Calculations on a neutral Nb vacancy (site 3 of 5) in TaNb14Rh (P4/mmm) (32-atom cell, from the pure elements) with r2SCAN yield a defect formation energy of 3.13 eV.
With WC, we obtain for a neutral oxygen interstitial in NaRbSe (P4/nmm, no. 129) (24-atom supercell, elemental reference states) (remark: doubtful: it includes the strain energy of another functional's geometry) a defect formation energy of -0.88 eV.
With r2SCAN+rVV10, we obtain for a neutral oxygen monovacancy (site 3 of 3) in β-nickel pyrophosphate (33-atom supercell, elemental reference states) (remark: not the ground state; doubtful: it includes the strain energy of another functional's geometry) a defect formation energy of 4.47 eV.
With PBEsol, we obtain for a neutral Ag vacancy in Sr5Pd2Ag (Fmmm) (32-atom cell, from the pure elements) (remark: doubtful: it relaxed to a cell whose proportions differ from the given one's by over 8%) a defect formation energy of 0.84 eV.
Calculations on a neutral arsenic antisite on the bismuth site in Rh2AsBi (P2_1/c, no. 14) (32-atom supercell, elemental reference states) with PBEsol yield a defect formation energy of -0.05 eV.
With rVV10, we obtain for a neutral tin antisite on the platinum site in Pt2SnS2Se4 (C2/m, no. 12) (27-atom supercell, elemental reference states) a defect formation energy of 0.18 eV.
Calculations on a neutral Ir vacancy in IrAg2Zn5 (C2/m) (32-atom cell, from the pure elements) with PBEsol (remark: doubtful) yield a defect formation energy of 1.12 eV.
With TM, we obtain for a neutral thallium self-interstitial in TlCsBr2 (R-3m, no. 166) (28-atom supercell, elemental reference states) (remark: doubtful: it includes the strain energy of another functional's geometry) a defect formation energy of 1.48 eV.
Calculations on a neutral P-on-Nb antisite in ZrNb2P (Cmcm) (24-atom cell, from the pure elements) with r2SCAN yield a defect formation energy of 0.66 eV.
With r2SCAN, we obtain for a neutral germanium monovacancy (site 2 of 5) in SnSi4Ge5 (R3m, no. 160) (30-atom supercell, elemental reference states) a defect formation energy of 3.02 eV.
Calculations on a neutral tellurium monovacancy (site 1 of 3) in Zn8SSeTe6 (Pmm2, no. 25) (32-atom supercell, elemental reference states) with r2SCAN yield a defect formation energy of 3.35 eV.
With MS1, we obtain for a neutral sulfur monovacancy (site 4 of 7) in Zn4Cd3S7 (Cm, no. 8) (28-atom supercell, elemental reference states) (remark: doubtful: it includes the strain energy of another functional's geometry) a defect formation energy of 2.33 eV.
With PBEsol, we obtain for a neutral Hg vacancy (next to 1 S, 1 Se and 2 Te) in Hg4SSe2Te (P1) (32-atom cell, from the pure elements) a defect formation energy of 1.59 eV.
Calculations on a neutral niobium antisite on the indium site in InNbHf (I4mm, no. 107) (27-atom supercell, elemental reference states) with PBEsol yield a defect formation energy of 0.15 eV.
With LDA, we obtain for a neutral zinc antisite on the hafnium site in Zn2Co2Ir2TiHf (P-4m2, no. 115) (32-atom supercell, elemental reference states) (remark: doubtful: it includes the strain energy of another functional's geometry) a defect formation energy of 2.26 eV.
With PBEsol, we obtain for a neutral nitrogen monovacancy (site 3 of 6) in AlSc3Y2N6 (Pm, no. 6) (24-atom supercell, elemental reference states) a defect formation energy of 3.31 eV.
With r2SCAN, we obtain for a neutral niobium antisite on the iron site in GaNiFeNb (F-43m, no. 216) (32-atom supercell, elemental reference states) (remark: doubtful) a defect formation energy of 1.75 eV.
With r2SCAN+D4, we obtain for a neutral Cl-on-Br antisite (site 1 of 2) in SbBrCl3 (P1) (30-atom cell, from the pure elements) a defect formation energy of -0.26 eV.
Calculations on a neutral arsenic antisite on the aluminum site (4-fold site) in AlIn3N2As2 (Pm, no. 6) (32-atom supercell, elemental reference states) with HSE06 (remark: doubtful: it includes the strain energy of another functional's geometry) yield a defect formation energy of 2.34 eV.
Calculations on a neutral titanium antisite on the aluminum site (8-fold site) in Al3Co2Ti (P4/mmm, no. 123) (24-atom supercell, elemental reference states) with HSE06 (remark: doubtful: it includes the strain energy of another functional's geometry) yield a defect formation energy of 0.11 eV.
With PBEsol, we obtain for a neutral Cu interstitial in Cu2InGaO4 (P-3m1) (32-atom cell, from the pure elements) a defect formation energy of 2.73 eV.
With HSE06, we obtain for a neutral lead monovacancy (site 1 of 3) in Pb3MgS3Se (P1, no. 1) (32-atom supercell, elemental reference states) (remark: doubtful: it includes the strain energy of another functional's geometry) a defect formation energy of 2.58 eV.
Calculations on a neutral platinum monovacancy (next to 2 Ge and 10 Pt) in Pt5Ge (C2/m, no. 12) (36-atom supercell, Pt-rich conditions) with PBEsol yield a defect formation energy of 0.83 eV.
With r2SCAN, we obtain for a neutral palladium self-interstitial in Pd3Ca2Sb4 (I4/mmm, no. 139) (36-atom supercell, elemental reference states) a defect formation energy of 0.13 eV.